Within r²SCAN, Mg2Pd2In in Immm is found to have a width of the hyperbolic region of 0.00 eV and an average interband ε₂ between 800 and 2500 nm of 26.

AgZn2 in C2/m was studied in r²SCAN, where its width of the hyperbolic region equals 0.00 eV and its average interband ε₂ between 800 and 2500 nm equals 21.

Ba2Bi4Sb in I4/mmm was studied in r2SCAN+rVV10, where its width of the hyperbolic region equals 0.00 eV and its average interband ε₂ between 800 and 2500 nm equals 38.

MgCuAu4Al2 in R-3m was studied in r²SCAN, where its width of the hyperbolic region equals 0.00 eV and its average interband ε₂ between 800 and 2500 nm equals 21.

Within r²SCAN, ScPd4In3 in I4/mmm is found to have a width of the hyperbolic region of 0.00 eV and an average interband ε₂ between 800 and 2500 nm of 28.

Within r²SCAN, BiIr4S8 in C2/m is found to have a width of the hyperbolic region of 0.33 eV and an average interband ε₂ between 800 and 2500 nm of 2.3.

Within r2SCAN+rVV10, Tl5PaS6 in C2/m is found to have a width of the hyperbolic region of 0.20 eV and an average interband ε₂ between 800 and 2500 nm of 3.9.

Mg6ZrBi in Amm2 was studied in r²SCAN, where its width of the hyperbolic region equals 0.00 eV and its average interband ε₂ between 800 and 2500 nm equals 49.

Ca3Tl2Pb in Cmmm was studied in r²SCAN, where its width of the hyperbolic region equals 0.00 eV and its average interband ε₂ between 800 and 2500 nm equals 40.

TiP-type ZrAs in P6_3/mmc was studied in r²SCAN, where its width of the hyperbolic region equals 0.00 eV and its average interband ε₂ between 800 and 2500 nm equals 35.

CaLa4Ga5 in P4/mmm was studied in r²SCAN, where its width of the hyperbolic region equals 0.00 eV and its average interband ε₂ between 800 and 2500 nm equals 36.

YZn3 in Pnma was studied in r²SCAN, where its width of the hyperbolic region equals 0.00 eV and its average interband ε₂ between 800 and 2500 nm equals 38.

Within r²SCAN, Hf2NiPd in C2/m is found to have a width of the hyperbolic region of 0.00 eV and an average interband ε₂ between 800 and 2500 nm of 46.

Within r²SCAN, BaIrAl2 in Cmcm is found to have a width of the hyperbolic region of 0.00 eV and an average interband ε₂ between 800 and 2500 nm of 33.

Sr3Ag9Zn2 in Immm was studied in r²SCAN, where its width of the hyperbolic region equals 0.00 eV and its average interband ε₂ between 800 and 2500 nm equals 45.

SrAg10Zn2 in Fmmm was studied in r²SCAN, where its width of the hyperbolic region equals 0.00 eV and its average interband ε₂ between 800 and 2500 nm equals 48.

Within r²SCAN, ZrCuAg2 in Pmm2 is found to have a width of the hyperbolic region of 0.00 eV and an average interband ε₂ between 800 and 2500 nm of 55.

Within r²SCAN, Sr2Ag3InGa4 in P-4m2 is found to have a width of the hyperbolic region of 0.00 eV and an average interband ε₂ between 800 and 2500 nm of 36.

GaAl in P-1 was studied in r²SCAN, where its width of the hyperbolic region equals 0.00 eV and its average interband ε₂ between 800 and 2500 nm equals 81.

Within r²SCAN, WCoP2 in P63/mmc is found to have a width of the hyperbolic region of 0.00 eV and an average interband ε₂ between 800 and 2500 nm of 16.

AuIn in P6_3/mmc was studied in r²SCAN, where its width of the hyperbolic region equals 0.00 eV and its average interband ε₂ between 800 and 2500 nm equals 30.

Within r²SCAN, ScMnGa in Imma is found to have a width of the hyperbolic region of 0.00 eV and an average interband ε₂ between 800 and 2500 nm of 30.

In6Al7 in R-3m was studied in r²SCAN, where its width of the hyperbolic region equals 0.00 eV and its average interband ε₂ between 800 and 2500 nm equals 98.

Within r²SCAN, BaNiIn2 in Cmcm is found to have a width of the hyperbolic region of 0.00 eV and an average interband ε₂ between 800 and 2500 nm of 33.

Mg2In2Bi in P-1 was studied in r2SCAN+rVV10, where its width of the hyperbolic region equals 0.00 eV and its average interband ε₂ between 800 and 2500 nm equals 58.

Within r²SCAN, Y3PdPtAgIn3 in P-6 is found to have a width of the hyperbolic region of 0.00 eV and an average interband ε₂ between 800 and 2500 nm of 26.

Within r²SCAN, Zr2RhAu in Amm2 is found to have a width of the hyperbolic region of 0.00 eV and an average interband ε₂ between 800 and 2500 nm of 45.

CaMg2Au2Ga2 in R-3m was studied in r²SCAN, where its width of the hyperbolic region equals 0.00 eV and its average interband ε₂ between 800 and 2500 nm equals 30.

CrCoRh2 in Pmmm was studied in r²SCAN, where its width of the hyperbolic region equals 0.00 eV and its average interband ε₂ between 800 and 2500 nm equals 71.

Within r²SCAN, Sc2GaSn3 in I4_1/amd is found to have a width of the hyperbolic region of 0.00 eV and an average interband ε₂ between 800 and 2500 nm of 50.

Within r²SCAN, La4Au9Al13 in P-6m2 is found to have a width of the hyperbolic region of 0.00 eV and an average interband ε₂ between 800 and 2500 nm of 43.

Mg2Ir5GaSi2 in P4/mbm was studied in r²SCAN, where its width of the hyperbolic region equals 0.00 eV and its average interband ε₂ between 800 and 2500 nm equals 35.